r2SCAN+rVV10 on rescaled rev-vdW-DF2 geometries run on H in place of one Rh atom in the top plane of the Rh(111) surface, H sits at the side of the vacancy, whose formation is included (remark: the same calculation in rev-vdW-DF2 missed its lab check on pure metals; the slab may have a lower magnetic state) finished: substitution energy (H taken from gaseous ½ H2, Rh returned to solid Rh) = 0.84 eV, segregation energy (from the like site 4.3 Å deep, negative if this site is favored) = -1.07 eV
DFT-r2SCAN run on Mo on Ta's site in amorphous Ru50Ta50, mean over sites (remark: not checked against measurements; a learned potential made the glass; only 2 sites gave a value) finished: substitution energy (against bulk Mo and bulk Ta) = 0.54 eV
RPBE on r2SCAN geometries run on Ni atom occupying an Zr site in amorphous Ni50Zr50, mean over sites (remark: not checked against measurements; a learned potential made the glass; only 2 sites gave a value) finished: substitution energy (against bulk Ni and bulk Zr) = 0.15 eV
r2SCAN+rVV10 on rescaled rev-vdW-DF2 geometries run on Nb(110) with one top-layer Nb atom replaced by Cu (remark: the same calculation in rev-vdW-DF2 missed its lab check on pure metals) finished: substitution energy (Cu taken from solid Cu, Nb returned to solid Nb) = 0.07 eV, segregation energy (from the like site 4.6 Å deep, negative if this site is favored) = -0.34 eV
BEEF-vdW on rescaled rev-vdW-DF2 geometries run on Hf in place of one Al atom 2.5 Å below the Al/Sc-terminated Al3Sc(111) surface (remark: the same calculation in rev-vdW-DF2 missed its lab check on pure metals) finished: substitution energy (Hf taken from solid Hf, Al returned to solid Al) = 1.04 eV, segregation energy (from the like site 4.9 Å deep, negative if this site is favored) = -0.16 eV
rev-vdW-DF2 run on one P-for-Si substitution 0.4 Å deep in NbSi2(10-12) with Si termination (remark: this method missed its lab check on pure metals) finished: substitution energy (P taken from gaseous PH3 minus 3/2 H2, Si returned to solid Si) = -1.17 eV, segregation energy (from the like site 4.1 Å deep, negative if this site is favored) = -0.61 eV
rev-vdW-DF2 run on O substituting for one Ti atom 4.2 Å beneath the Si-terminated (021) surface of C49-TiSi2, axes a < c < b, O relaxes off the site (remark: this method missed its lab check on pure metals; the real surface would probably be partly covered by its own adatoms) finished: substitution energy (O taken from gaseous H2O minus H2, Ti returned to solid Ti) = 3.40 eV, segregation energy (from the like site 4.5 Å deep, negative if this site is favored) = 0.10 eV
r2SCAN+rVV10 on rescaled rev-vdW-DF2 geometries run on Mo in place of one Ru atom 4.4 Å below the Ru(10-11) surface (remark: the same calculation in rev-vdW-DF2 missed its lab check on pure metals) finished: substitution energy (Mo taken from solid Mo, Ru returned to solid Ru) = -0.25 eV